Computed values

r²SCAN run on Fr2LiF3 (francium lithium fluoride) (C2/m, No. 12) finished: Bader partial charge averaged over Fr sites = 0.91 e, Bader partial charge averaged over Li sites = 0.90 e, Bader partial charge averaged over F sites = -0.91 e
r2SCAN+rVV10 run on CrTeS4 (P2/m, No. 10) finished: Bader partial charge averaged over Cr sites = 1.41 e, Bader partial charge averaged over Te sites = 1.35 e, Bader partial charge averaged over S sites = -0.69 e